Crystal	Symmetry	System	Method	Remark	Result
defect complex V_O + 2 H near the heterointerface of an amorphous Al2O3 film on amorphous InGaZnO4	-	0.4 Å into the amorphous Al2O3 from interface 2	TASK	one site in one model; a metastable level in HSE06; the same calculation in HSE06 missed its lab check	E(+1/0) − EV, with EV of amorphous InGaZnO4 0.95 eV
Cl-adsorbed Pt(111) (θ = 1.2 Cl/nm², initially adsorbate-free surface)	-	reaction 1/2 Cl2(g) → Cl(surface), 0.80 nm² cell	r2SCAN+rVV10	this method missed its lab check; r2SCAN+rVV10's magnetism here may be an artefact	cumulative average reaction energy up to this coverage, starting from zero -1.68 eV
regular silicon–oxygen bond near the interface of amorphous SiO2 deposited on amorphous InGaZnO4 (model 2)	-	0.8 Å into the amorphous SiO2 from interface 2, total charge 0, reaction: Si-O + H2O → Si-OH + H-O	r2SCAN+rVV10	one path at one site in one model; an end point may not be fully relaxed; more than one step, with one saddle converged; not checked against measurements	saddle-point energy relative to the neutral site and H2O at infinite separation 0.59 eV
elementary step CCN* → CN* + C* on the Al-terminated (110) surface of γ-phase TiAl	-	-	RPBE//rev-vdW-DF2	-	forward activation barrier from the adsorbed reactant 1.17 eV
GaAs	F-43m	ordered alloy with Sb on 1 of 8 As sites, neutral Ga8As7Sb cell of symmetry F-43m, in shear on (111) along [11-2], other stresses relaxed	r2SCAN meta-GGA	-	length of the most stretched Ga–Sb bond at 0% shear strain 2.571 Å; length of the most stretched Ga–Sb bond at 1.4% shear strain 2.575 Å; length of the most stretched Ga–Sb bond at 3.5% shear strain 2.578 Å; length of the most stretched Ga–Sb bond at 7% shear strain 2.586 Å; length of the most stretched Ga–Sb bond at 10.5% shear strain 2.593 Å; length of the most stretched Ga–Sb bond at 14% shear strain 2.601 Å
Zr-substituted rutile TiO2 (5 Zr_Ti per 8-f.u. cell)	-	one quasi-random cell, stress-free, space group Imm2, the ideal rutile cell's axes a ≤ b, single domain at 0 K and fixed strain	GGA-PBEsol	the same calculation in r2SCAN+rVV10 missed its lab check; the cell is polar, so this may be a frozen ferroelectric's response; undoped rutile TiO2 comes out much too soft	dielectric constant along c between fields of ±1 MV/cm 59.0; induced dipole moment per unit volume along c in a 1 MV/cm field 5.14 μC/cm²; stored energy density U under an electric field of 1 MV/cm along c 2.54 J/cm³
C	Fd-3m	Tc on C's site, in its lowest form at each charge	HSE06 hybrid DFT	-	relaxation volume of the defect with charge 0 13.0 Å3; lower bound over defect orientations of the formation energy change per unit tensile biaxial strain in the (001) plane, defect charge 0 -696 meV/%; largest (most positive or least negative) strain derivative of the formation energy among defect orientations, (001) biaxial tension, q = 0 -621 meV/%; rate of change of the formation energy with uniaxial-stress tensile strain along [110], q = 0, lowest value over orientations -345 meV/%; maximum ∂E_form/∂ε over orientations, uniaxial tension along [110] with lateral relaxation, charge state 0 -308 meV/%
reaction AlH(N(CH3)3)* → Al(N(CH3)3)* + H* on Al-terminated θ-CuAl2(001)	-	-	rev-vdW-DF2	this method missed its lab check; the surface itself rearranges	forward activation barrier from the adsorbed reactant 0.38 eV
non-crystalline InGaZnO4	-	O atom (neighbours Zn at 1.92 Å (which has 4 O), In at 2.09 Å (5 O), In at 2.13 Å (5 O); 2.6 Å from the defect) at an O vacancy (charge +1; the missing O was bonded to 2 In, 1 Ga and 1 Zn; nearest metals In at 1.8 Å, In at 2.1 Å, Ga at 2.1 Å, Zn at 2.7 Å and In at 3.1 Å)	HSE06 on r2SCAN geometries	a learned potential made the glass	atomic s spin population ρs in the PAW sphere 0.010 electrons; p component of the local spin magnetization in the PAW sphere 0.046 electrons
amorphous 1:3:2 indium-gallium-zinc oxide	-	O atom (bonded to 2 In, 1 Ga and 1 Zn; 2.34 Å from the defect) at interstitial H (charge +1; as a hydroxyl; nearest metals Ga at 2.4 Å, Zn at 2.6 Å, In at 2.6 Å, Ga at 2.7 Å and Zn at 2.9 Å)	LAK on r2SCAN geometries	such values missed their lab check; a learned potential made the glass; the sign means little, as η is near 1	C_Q(¹⁷O) -3.21 MHz
clean Ru(0001) surface	-	C atom (bonded to 2 H, N and C; C-N 1.45 Å, C-C 1.53 Å) of intact adsorbed Hf(NEtMe)4, coverage 0.63 per nm²	r2SCAN ΔSCF on r2SCAN+rVV10 geometries	its lab check passed, but had no case like this; the hole is probably overscreened in this small cell; a charge-transfer final state, so the main line may lie higher	EB(C 1s) (EF = 0, calibrated to one experimental line) 286.12 eV
β-Si3N4	P63/m	Ge on Si's site next to a vacancy of N, on the N site with 3 Si neighbours at a mean 1.74 Å, net spin 1 μB at charge -2 and 0 μB at charge -3, in a metastable form at charge -2	r2SCAN meta-GGA	it has rearranged away from the named sites; such values missed their lab check	structural relaxation energy of the q = -2 state from the atomic positions of the q = -3 state 1.01 eV; Huang-Rhys parameter for charge state -2, from the relaxed geometry of charge state -3 26; effective phonon frequency ħΩ for charge state -2 in the -2/-3 configuration coordinate diagram 33 meV; structural relaxation energy of the q = -3 state from the atomic positions of the q = -2 state 1.04 eV; Huang-Rhys parameter for charge state -3, from the relaxed geometry of charge state -2 26; effective phonon frequency ħΩ for charge state -3 in the -2/-3 configuration coordinate diagram 34 meV
low quartz (SiO2)	-	O_i center, charge +1, spin 1/2, about C1 symmetry, nucleus: O with 2 Si at 1.58 to 1.64 Å, 3.34 Å from the atom with the most spin	HSE06 hybrid DFT	-	oxygen-17 hyperfine interaction tensor eigenvalue closest to zero 1.76 MHz; ¹⁷O A-tensor eigenvalue of intermediate magnitude 1.84 MHz; largest-magnitude principal value of the ¹⁷O hyperfine tensor -7.29 MHz; A_iso^core(¹⁷O) 2.28 MHz
[Ir(NH3)5(H2O)]³⁺ + NH3 ⇌ [Ir(NH3)6]³⁺ + H2O in water	-	-	ωB97M-V/C-PCM//B3LYP-D4 with no outer waters	the same calculation in ωB97M-V/SMD missed its lab check	log10 of the complex formation constant at 25 °C 11.6
Si DB backed by three C atoms near the 4H-SiC(1-100)/SiO2 interface	-	0.3 Å into the 4H-SiC from interface 1	HISS	one site in one model; the same calculation in HSE06 failed its lab check	defect effective U parameter centered on charge state 0 1.58 eV
YPdSn	Pnma	r2SCAN structure, axes b < a < c	HSE06 hybrid DFT	-	areal ballistic conductance for transport normal to the (001) plane 0.317 ×10¹⁵ S/m²; areal ballistic conductance for transport normal to the (100) plane 0.383 ×10¹⁵ S/m²; areal ballistic conductance for transport normal to the (010) plane 0.464 ×10¹⁵ S/m²; areal ballistic conductance for transport normal to the (110) plane 0.437 ×10¹⁵ S/m²; areal ballistic conductance for transport normal to the (101) plane 0.365 ×10¹⁵ S/m²; areal ballistic conductance for transport normal to the (011) plane 0.436 ×10¹⁵ S/m²
an isolated pair of neutral K and Cr atoms	-	lowest electronic state found, relative to the separate atoms	scalar-relativistic PBE0	not checked against measurements	energy relative to the separated atoms at R = 0.2 Å 8737.7 eV; energy relative to the separated atoms at R = 0.25 Å 5494.7 eV; energy relative to the separated atoms at R = 0.3 Å 3601.5 eV; energy relative to the separated atoms at R = 0.35 Å 2440.0 eV; energy relative to the separated atoms at R = 0.4 Å 1699.0 eV; energy relative to the separated atoms at R = 0.45 Å 1222.5 eV
rutile TiO2 supercell (16 formula units) containing 1 oxygen vacancy and 2 Sc substituting for Ti	-	lowest arrangement found, stress-free, space group P1, the ideal rutile cell's axes a ≤ b	GGA-PBEsol	the same calculation in PBEsol on the r2SCAN+rVV10 structure missed its lab check; the rutile cell can't hold a distortion that may lower it	aa component of the electronic dielectric tensor 6.37; high-frequency dielectric constant along b 6.36; high-frequency dielectric constant along c 7.47
amorphous HfO2 surface with an OH density of 6.7 nm⁻²	-	reaction O-H* + HfCp(NMe2)3 → O-Hf(C5H5)(NMe2)2* + HNMe2 (HfCp(NMe2)3 = (cyclopentadienyl)tris(dimethylamido)hafnium) at a full inhibitor layer of hexanethiol (bound by HexSH + OH* → C6H13S* + H2O; 4.2 per nm²), 1.19 nm² cell	optB88-vdW//r2SCAN+rVV10	not checked against measurements; from a constrained structure, not a true saddle; one patch of a glass that a learned potential made	ΔETS (vs. separated reactants) 4.54 eV; activation energy Ea referenced to the adsorbed state 5.50 eV; ETS(inhibited) − ETS(uninhibited), each at its best site 6.27 eV
a shorted capacitor of polar (Pca21) Hf0.5Zr0.5O2 (111) between Ru(0001) electrodes	-	6 cation planes thick, ordered alloy, at -2% biaxial strain, hcp Ru strained to fit the film, abrupt single-domain model, polarization counted from cubic fluorite, at the interface that the polarization points toward	r2SCAN+rVV10	not checked against measurements	areal number density of film O to electrode Ru contacts 6.9 per nm²; shortest contact distance between film O and electrode Ru atoms 2.04 Å; average O(film)–Ru(electrode) bond length 2.10 Å; areal number density of film Zr to electrode Ru contacts 18.4 per nm²; shortest contact distance between film Zr and electrode Ru atoms 2.96 Å; average Zr(film)–Ru(electrode) bond length 3.41 Å
Mo	Im-3m	free-standing 1.18 nm diameter [111] nanowire, 19 atoms per repeat	r2SCAN meta-GGA	-	N_broken/N_bulk for bonds no longer than 3.28 Å in the ideal cut 23 %; proportion of under-coordinated atoms in the unrelaxed, as-cut geometry 63 %
ionizing electron–IrCl3(OH) collision in the gas phase that yields the IrCl3 cation, a neutral OH fragment and 2 free electrons	-	-	PBE0-D3(BJ)//ωB97X-D3(BJ)	not checked against measurements; a ground state's spin is unsure	thermochemical reaction threshold ΔE(0 K) 11.91 eV
clean W(110) surface	-	reaction [C5H7O2]* + Mo(CO)6 → [C5H7O2]Mo(CO)5* + CO at a full inhibitor layer of acetylacetone (enol) (bound by Hacac → C5H7O2* + ½ H2; 2.7 per nm²), 1.48 nm² cell	r2SCAN+rVV10	not checked against measurements	ΔETS (vs. separated reactants) 1.69 eV; activation energy Ea referenced to the adsorbed state 2.12 eV; ΔE, separated reactants → adsorbed products 1.12 eV; reaction energy between isolated reactants and isolated products 1.13 eV
Cl2 adsorbed on Si0.5Ge0.5(100)-(2×1), with one H on each dimer atom	-	coverage 0.82 per nm², intact	ωB97M-V//r2SCAN+rVV10	not checked against measurements; one random arrangement of the alloy; at best metastable, as a reacted form is lower in r2SCAN+rVV10	ΔE_ads (negative means binding) -0.12 eV
bare TiN(100)	-	reaction Ru(EtCp)(dmpd) → Ru(EtCp)* + dmpd* (Ru(EtCp)(dmpd) = (2,4-dimethylpentadienyl)(ethylcyclopentadienyl)ruthenium) at a full inhibitor layer of butanethiol (bound by BuSH → C4H9S* + ½ H2; 5.6 per nm²), 1.78 nm² cell	r2SCAN+rVV10	not checked against measurements; a surface atom is drawn up, over an unknown barrier; its electronic state is in doubt; the inhibitors move aside, over an unknown barrier; the reference layer relaxed to a lower form; the top may be a constrained point on the way into the layer	ΔETS (vs. separated reactants) 7.62 eV; ETS(inhibited) − ETS(uninhibited), each at its best site 7.53 eV
gas-phase SO2(OH) fragmentation yielding SO2 and OH	-	-	r2SCAN-D4//ωB97X-D3(BJ)	not checked against measurements	BDE at 0 K 1.41 eV
wurtzite GaN	P63mc	interstitial W, net spin 1 μB at charge +3 and 2 μB at charge +2, in a metastable form at charge +2	r2SCAN meta-GGA	such energies were too low in their lab check	E_opt (vertical), electron photoionization to the conduction band from charge +2 1.47 eV; vertical luminescence energy for valence-band hole capture, initial defect charge +2 0.90 eV
CoSi	P213	free-standing 0.66 nm thick (100) film, 12 atomic layers, both faces Co/Si-terminated and cut 0.87 Å above the next Co/Si layer	r2SCAN meta-GGA	this method missed its lab check on elements' work functions; magnetic here, unlike the bulk, perhaps spuriously	electron work function 4.61 eV
gas-phase dissociation BMeF2 → BMeF + F	-	-	PBE0-D3(BJ)//ωB97X-D3(BJ)	not checked against measurements	BDE at 0 K 7.21 eV
CH3NCH adsorbed on Al/Ni-terminated NiAl(110)	-	-	rev-vdW-DF2	-	net Bader charge of the adsorbate -1.09 e; adsorption-induced work function change at a coverage of one adsorbate per 0.94 nm² -0.69 eV; ω_max of the adsorbate (harmonic) 3008 cm⁻¹
unsupported ultrathin film of rutile-phase GeO2 (P42/mnm) consisting of 4 cation planes parallel to (110)	-	2×1 cell, with 2 × (O replaced by 2 F) on each face per 36 Å² cell	r2SCAN+rVV10	the same calculation in HSE06 missed its lab check; the k-mesh can miss a band edge	ionisation energy from the bulk band edge (mean of both faces) 9.67 eV
gaseous Se(SiH3)2⁺	-	doublet, cation of: bis(silyl)selenium	ωB97X-D3(BJ)	-	vibrational zero-point energy 1.398 eV